Calculations on Mo₄Ta₃Ti₂ (P3̄m1) with DFT (r2SCAN) yield an unscreened Drude plasma frequency ħω_p of 5.18 eV, a minimum unscreened plasma energy over polarizations of 5.11 eV, a lowest plasmon energy of 10.98 eV, a plasmonic quality factor −ε1/ε2 at 633 nm of 0.06, a solar absorptivity of the opaque material of 35 % and a VLT (10 nm film) of 20 %.
With DFT (r2SCAN), we obtain for Y2NiAl3 (P63/mmc) an unscreened Drude plasma frequency ħω_p of 3.47 eV, a minimum unscreened plasma energy over polarizations of 3.19 eV, a lowest plasmon energy of 14.96 eV, a solar absorptivity of the opaque material of 44 %, a VLT (10 nm film) of 23 % and a hyperbolic spectral bandwidth Δ(ħω) of 0.00 eV.
Calculations on Zn₁₂Au₆Ba (R3̄m) with DFT (r2SCAN) yield an unscreened Drude plasma frequency ħω_p of 4.67 eV, a minimum unscreened plasma energy over polarizations of 4.57 eV, a lowest plasmon energy of 10.29 eV, a plasmonic quality factor −ε1/ε2 at 633 nm of 0.54, a solar absorptivity of the opaque material of 29 % and a VLT (10 nm film) of 19 %.
Calculations on YPd2In (P63/mmc) with DFT (r2SCAN) yield an unscreened Drude plasma frequency ħω_p of 5.26 eV, a minimum unscreened plasma energy over polarizations of 4.33 eV, a lowest plasmon energy of 11.69 eV, a plasmonic quality factor −ε1/ε2 at 633 nm of 0.76, a solar absorptivity of the opaque material of 37 % and a VLT (10 nm film) of 50 %.
With DFT (r2SCAN), we obtain for Al₂InMg₅ (I4/mcm) an unscreened Drude plasma frequency ħω_p of 5.51 eV, a minimum unscreened plasma energy over polarizations of 5.44 eV, a lowest plasmon energy of 12.06 eV, a plasmonic quality factor −ε1/ε2 at 633 nm of 1.5, a solar absorptivity of the opaque material of 17 % and a VLT (10 nm film) of 17 %.
With r²SCAN+rVV10, we obtain for SnCaS₂F (P4/nmm) an unscreened Drude plasma frequency ħω_p of 4.18 eV, a minimum unscreened plasma energy over polarizations of 0.12 eV, a lowest plasmon energy of 1.84 eV, an interband threshold energy Eib of 1.82 eV, an extent of the optically clear region above the plasmon energy of 0.00 eV and a solar absorptivity of the opaque material of 58 %.
Calculations on Ag₄Mg₆Sr (P6̄m2) with DFT (r2SCAN) yield an unscreened Drude plasma frequency ħω_p of 5.37 eV, a minimum unscreened plasma energy over polarizations of 4.64 eV, a lowest plasmon energy of 8.40 eV, a plasmonic quality factor −ε1/ε2 at 633 nm of 2.3, a solar absorptivity of the opaque material of 17 % and a VLT (10 nm film) of 41 %.
Calculations on Rh₆CrMo (P4/mmm) with DFT (r2SCAN) yield an unscreened Drude plasma frequency ħω_p of 5.86 eV, a minimum unscreened plasma energy over polarizations of 5.63 eV, a lowest plasmon energy of 9.53 eV, a plasmonic quality factor −ε1/ε2 at 633 nm of 0.38, a solar absorptivity of the opaque material of 27 % and a VLT (10 nm film) of 9 %.